Simulation summary

crystal; space group; functional; result
barium palladium platinum oxide BaPdPtO6; P312, trigonal; r2SCAN meta-GGA; "2p orbital population per O atom (occupied states) 4.9; mean energy of the filled oxygen 2p states measured from the valence band edge -3.00 eV"
La3GeSb; Cmcm, orthorhombic; r2SCAN+rVV10; g(EF) 0.70 per eV per atom
scandium gold selenide Sc2AuSe; R-3m, rhombohedral; r2SCAN meta-GGA; "unscreened Drude plasma energy 3.73 eV; minimum unscreened ħω_p over polarizations 3.56 eV; position of the lowest plasmon resonance 11.99 eV; solar absorptance of an opaque sample 51 %; visible transmittance T_vis at a film thickness of 10 nm 39 %; hyperbolic bandwidth 0.00 eV"
Sc2NSe; R-3m, rhombohedral; r2SCAN meta-GGA; g(EF) 0.42 per eV per atom
Y8P4Se3; C2/m, monoclinic; r2SCAN meta-GGA; "44 component of the elastic stiffness tensor in Voigt notation 40.4 GPa; 55 component of the elastic stiffness tensor in Voigt notation 39.5 GPa; 66 component of the elastic stiffness tensor in Voigt notation 38.4 GPa; 15 component of the elastic stiffness tensor in Voigt notation -1.9 GPa; 25 component of the elastic stiffness tensor in Voigt notation -0.1 GPa; 35 component of the elastic stiffness tensor in Voigt notation -1.7 GPa"
Rh2Pd; P-3m1; r2SCAN meta-GGA; "bare plasma frequency ωpl 7.59 eV; √⟨v_F²⟩ 4.37 ×10⁵ m/s; bulk resistivity × electron mean free path 4.33 ×10⁻¹⁶ Ω m²; smallest intraband plasma frequency 6.87 eV; maximum plasma frequency 7.92 eV; electrical resistivity times electron mean free path (ρ·λ) for transport along the best axis 4.06 ×10⁻¹⁶ Ω m²"
sodium scandium tin fluoride NaScSn2F8; P-1, triclinic; r2SCAN+rVV10 shifted to the HSE06 gap; "E_onset (direct absorption, α = 1/μm) 5.57 eV; calculated absorption onset energy minus bandgap 0.35 eV; E_onset (direct absorption, α = 10/μm) 5.70 eV; direct optical absorption coefficient α at λ = 589 nm 0.00 per μm; ideal solar conversion efficiency of a 0.5 micron thick PV cell without phonon-assisted absorption 0.0 %"
cesium gallium chromium oxide CsGaCr2O8; C2/m, monoclinic; HSE06 hybrid DFT; calculated energy band gap 3.78 eV
intermetallic Sc6MgRu5; Immm, orthorhombic; r2SCAN meta-GGA; "unscreened Drude plasma energy 4.37 eV; minimum unscreened ħω_p over polarizations 4.14 eV; position of the lowest plasmon resonance 11.85 eV; solar absorptance of an opaque sample 43 %; visible transmittance T_vis at a film thickness of 10 nm 31 %; hyperbolic bandwidth 0.00 eV"
intermetallic FeNiPd6; P4/mmm, tetragonal; r2SCAN meta-GGA; enthalpy of formation -0.07 eV per atom
lead indium plutonium bromide PbInPuBr6; P-31c, trigonal; r2SCAN+rVV10; "minimum Pu–Br interatomic distance 2.88 angstrom; minimum Pb–Br interatomic distance 3.02 angstrom; minimum In–Br interatomic distance 3.24 angstrom"
Ti4SnO10; P-1; r2SCAN meta-GGA; effective mass of electrons 1.70 m_e